At the HSE level, CuAu₂Ti in P4/mmm, #123 shows a DOS near EF (about ±0.4 eV) of 0.372 states/eV per atom, a spin polarization near the Fermi level of 18.11 % and a maximum site-projected spin moment of 0.820 μ_B. According to r2SCAN+rVV10+SOC, YAuBi2 in P4/mmm has a DOS near EF (about ±0.4 eV) of 0.469 states/eV per atom.